| Formula | Case | Theory | Remark | Normal kinetic energy of H$_2$O at 17.8 fs [eV] | Normal kinetic energy of H$_2$O at 37.3 fs [eV] | Normal kinetic energy of H$_2$O at 61.3 fs [eV] | Normal kinetic energy of H$_2$O at 88.3 fs [eV] |
|---|---|---|---|---|---|---|---|
| α-quartz SiO$_2$(0001) (9.7 geminal Si–OH per nm²) modified with HF at 0.7 nm⁻² | recoil ejection of H2O from the surface, kick along the outward normal to the group H2O as a whole, which has no covalent bonds to the surface and whose O lies 0.68 Å below the highest atom, 1.44 nm² cell at 0 K, one trajectory after a recoil of 0.7894 eV | r²SCAN molecular dynamics | may be off, as the trajectory didn't conserve energy well | 0.69 | 0.52 | 0.36 | 0.25 |